NH2/NH-terminated amorphous Si3N4 (4.3 NH2/nm², 4.3 NH/nm²), tetrakis(dimethylamido)hafnium adsorbed on a full inhibitor layer of methanesulfonic acid (bound by MeSO3H + NH2* → CH3SO3* + NH3; 3.4 per nm²), less one molecule per cell,, supercell area of 1.16 nm² by ωB97M-V//r²SCAN+rVV10 (remark: not checked against measurements; one patch of a glass that a learned potential made; the slab has a lower form) => adsorption energy for molecular (undissociated) adsorption, negative if favorable -1.15 eV
pristine TiN(100), bis(ethylcyclopentadienyl)ruthenium adsorbed on a full inhibitor layer of hexanethiol (bound by HexSH → C6H13S* + ½ H2; 5.6 per nm²), supercell area of 1.78 nm² by r²SCAN+rVV10 (remark: not checked against measurements; its electronic state is in doubt) => adsorption energy for molecular (undissociated) adsorption, negative if favorable -0.47 eV
bare (110) face of molybdenum, H2O adsorbed on a full inhibitor layer of (dimethylamino)trimethylsilane (bound by SiMe3(NMe2) → SiC5H14N* + ½ H2; 2.0 per nm²), supercell area of 1.54 nm² by optB88-vdW//r²SCAN+rVV10 (remark: r2SCAN+rVV10 missed its lab check on layers' densities and losses; includes a rearrangement of the surface) => adsorption energy for molecular (undissociated) adsorption, negative if favorable -0.30 eV
a-SiO2 with a surface OH coverage of 4.1 per nm², trimethoxy(propyl)silane adsorbed, supercell area of 1.45 nm² by HSE06-D3(BJ)//r²SCAN+rVV10 (remark: not checked against measurements; one patch of a glass that a learned potential made; the slab has a lower form) => adsorption energy for molecular (undissociated) adsorption, negative if favorable -1.54 eV
a-HfO2 with 6.7 F/nm², butanethiol adsorbed, supercell area of 1.19 nm² by optB88-vdW//r²SCAN+rVV10 (remark: not checked against measurements; includes a rearrangement of the surface; one patch of a glass that a learned potential made; the slab has a lower form) => adsorption energy for molecular (undissociated) adsorption, negative if favorable -1.40 eV
bare (0001) face of ruthenium, (cyclopentadienyl)tris(dimethylamido)hafnium adsorbed on a full inhibitor layer of butanethiol (bound by BuSH → C4H9S* + ½ H2; 5.7 per nm²), supercell area of 1.57 nm² by r²SCAN+rVV10 (remark: not checked against measurements) => adsorption energy for molecular (undissociated) adsorption, negative if favorable -0.70 eV
a-Ta2O5 with a surface OH coverage of 4.7 per nm², MoO2Cl2 adsorbed on a full inhibitor layer of butanethiol (bound by BuSH + OH* → C4H9S* + H2O; 3.1 per nm²), supercell area of 1.27 nm² by optB88-vdW//r²SCAN+rVV10 (remark: not checked against measurements; includes a rearrangement of the surface; one patch of a glass that a learned potential made; the slab has a lower form) => adsorption energy for molecular (undissociated) adsorption, negative if favorable -0.92 eV
bare Cu(111), tricarbonyl(trimethylenemethane)ruthenium adsorbed on a full inhibitor layer of benzenethiol (bound by PhSH → C6H5S* + ½ H2; 5.4 per nm²), 1.48 nm² cell by rev-vdW-DF2//r²SCAN+rVV10 (remark: not checked against measurements) => adsorption energy for molecular (undissociated) adsorption, negative if favorable -0.37 eV
a-TiO2 with a surface OH coverage of 4.1 per nm², TiCl4 adsorbed, supercell area of 1.46 nm² by ωB97M-V//r²SCAN+rVV10 (remark: not checked against measurements; one patch of a glass that a learned potential made; the adsorbed molecule has a nearly broken bond) => adsorption energy for molecular (undissociated) adsorption, negative if favorable -1.59 eV
bare (110) face of tungsten, SiH3(NSi2H6) adsorbed on a full inhibitor layer of (dimethylamino)trimethylsilane (bound by SiMe3(NMe2) → SiC5H14N* + ½ H2; 2.0 per nm²), supercell area of 1.48 nm² by rev-vdW-DF2//r²SCAN+rVV10 (remark: not checked against measurements; the inhibitors move aside, over an unknown barrier) => adsorption energy for molecular (undissociated) adsorption, negative if favorable -2.44 eV
amorphous Al2O3 with 7.2 OH per nm², tricarbonyl(cycloheptatriene)molybdenum adsorbed on a full inhibitor layer of butylphosphonic acid (bound by BuPO3H2 + OH* → PC4H10O3* + H2O; 5.4 per nm²), 1.11 nm² cell by r²SCAN+rVV10 (remark: not checked against measurements; one patch of a glass that a learned potential made; the reference layer relaxed to a lower form; the slab has a lower form) => adsorption energy for molecular (undissociated) adsorption, negative if favorable -0.77 eV
model native oxide of Cu: Cu2O(100), bridging OH coverage 5.6 per nm², MoCl5 adsorbed on a full inhibitor layer of (dimethylamino)trimethylsilane (bound by SiMe3(NMe2) + H* → SiC3H9* + C2H7N; 2.8 per nm²), supercell area of 1.43 nm² by rev-vdW-DF2//r²SCAN+rVV10 (remark: not checked against measurements; its electronic state is in doubt; the adsorbed precursor is ionized, so this holds only at about one per cell) => adsorption energy for molecular (undissociated) adsorption, negative if favorable -0.78 eV